Computed values

Formula & Space group & Functional & Result \\
\hline
Hf-Zr-In compound Hf$_4$Zr$_4$In$_3$ & #71 & r2SCAN meta-GGA & mean Bader basin volume (Hf) 21.7 Å³; mean Bader basin volume (Zr) 19.7 Å³; mean Bader basin volume (In) 26.8 Å³ \\
K$_2$CeBr$_4$F$_2$ & #12 & r²SCAN+rVV10 & mean Bader basin volume (K) 22.2 Å³; mean Bader basin volume (Ce) 17.7 Å³; mean Bader basin volume (Br) 38.7 Å³; mean Bader basin volume (F) 17.9 Å³ \\
Nb-Mo-Ir compound Nb$_4$Mo$_3$Ir & #47 & r2SCAN meta-GGA & mean Bader basin volume (Nb) 14.3 Å³; mean Bader basin volume (Mo) 17.9 Å³; mean Bader basin volume (Ir) 21.4 Å³ \\
Sr3Cu2Ge3 & Cmcm & r2SCAN meta-GGA & mean Bader basin volume (Sr) 20.2 Å³; mean Bader basin volume (Cu) 21.1 Å³; mean Bader basin volume (Ge) 31.3 Å³ \\
BaLaCuO$_2$(BO$_3$) & #100 & r2SCAN meta-GGA & mean Bader basin volume (Ba) 22.3 Å³; mean Bader basin volume (La) 17.3 Å³; mean Bader basin volume (Cu) 10.0 Å³; mean Bader basin volume (B) 1.5 Å³; mean Bader basin volume (O) 13.1 Å³ \\
AgAu$_2$GeSe$_4$ & #23 & r²SCAN+rVV10 & mean Bader basin volume (Ag) 20.4 Å³; mean Bader basin volume (Au) 24.8 Å³; mean Bader basin volume (Ge) 14.7 Å³; mean Bader basin volume (Se) 26.2 Å³ \\
copper manganese hafnium selenide CuMnHfSe$_4$ & #74 & r2SCAN meta-GGA & mean Bader basin volume (Cu) 15.3 Å³; mean Bader basin volume (Mn) 11.6 Å³; mean Bader basin volume (Hf) 13.2 Å³; mean Bader basin volume (Se) 28.8 Å³ \\
C$_{17}$H$_{12}$FNO$_3$ & #4 & r²SCAN+rVV10 & mean Bader basin volume (C) 9.5 Å³; mean Bader basin volume (H) 6.4 Å³; mean Bader basin volume (O) 15.0 Å³; mean Bader basin volume (N) 15.8 Å³; mean Bader basin volume (F) 15.9 Å³ \\
rubidium niobium tungsten oxide RbNbWO$_6$ & #74 & r2SCAN meta-GGA & mean Bader basin volume (Rb) 29.9 Å³; mean Bader basin volume (Nb) 8.8 Å³; mean Bader basin volume (W) 8.5 Å³; mean Bader basin volume (O) 15.2 Å³ \\
lanthanum ruthenium germanide LaRuGe & #129 & r2SCAN meta-GGA & mean Bader basin volume (La) 25.8 Å³; mean Bader basin volume (Ru) 18.4 Å³; mean Bader basin volume (Ge) 22.4 Å³ \\
Ga(NH3)2Cl3 & C2/m & r²SCAN+rVV10 & mean Bader basin volume (Ga) 8.6 Å³; mean Bader basin volume (N) 13.9 Å³; mean Bader basin volume (H) 3.4 Å³; mean Bader basin volume (Cl) 30.2 Å³ \\
Sc-Rh-Sn compound ScRhSn & #189 & r2SCAN meta-GGA & mean Bader basin volume (Sc) 11.1 Å³; mean Bader basin volume (Rh) 22.8 Å³; mean Bader basin volume (Sn) 22.0 Å³ \\
Au-Zn compound Au$_7$Zn$_5$ & #12 & r2SCAN meta-GGA & mean Bader basin volume (Au) 19.3 Å³; mean Bader basin volume (Zn) 11.9 Å³ \\
Cl2 F1 Tb1 & C2/c & r2SCAN meta-GGA & mean Bader basin volume (Tb) 14.7 Å³; mean Bader basin volume (Cl) 26.7 Å³; mean Bader basin volume (F) 14.7 Å³ \\
kesterite Ag$_2$ZnSiSe$_4$ & - & r2SCAN meta-GGA & mean Bader basin volume (Ag) 23.3 Å³; mean Bader basin volume (Zn) 14.7 Å³; mean Bader basin volume (Si) 8.8 Å³; mean Bader basin volume (Se) 30.7 Å³ \\
TlEuS2 & R-3m & r²SCAN+rVV10 & mean Bader basin volume (Tl) 29.1 Å³; mean Bader basin volume (Eu) 18.1 Å³; mean Bader basin volume (S) 29.5 Å³ \\